{"formula": "Hf1 O2", "case": "Hf PKA, baddeleyite structure, monoclinic, a < b < c, β = 99°, O coordination 7, 192 atoms at 0 K, recoil vector about 3° from one bond line, heading away from that bonded atom, angle to nearest bond 16°, angle to the c axis 68°, passing the O atom 2.1 Å ahead at a distance of 0.6 Å", "xc": "r2SCAN molecular dynamics", "remark": "this method missed its lab check in oxides; from the kinematics of one head-on collision with a free atom", "minimum Xe ion energy to give the threshold recoil (for any lasting damage) [eV]": 60.4, "minimum electron energy to give the threshold recoil (for any lasting damage) [keV]": 1760}
{"formula": "hexagonal Ga1 N1", "sg": "P6_3mc", "case": "Ga PKA, wurtzite, PKA bonded to 4 N, 192-atom supercell at 0 K, recoil along [-0.52 1 -0.48 0.13], 41° from the nearest bond direction, impact parameter 0.5 Å to the Ga atom 3.2 Å ahead", "xc": "r2SCAN molecular dynamics", "remark": "not checked against measurements; from the kinematics of one head-on collision with a free atom", "minimum Xe ion energy to give the threshold recoil (for any lasting damage) [eV]": 49.4, "minimum electron energy to give the threshold recoil (for any lasting damage) [keV]": 799}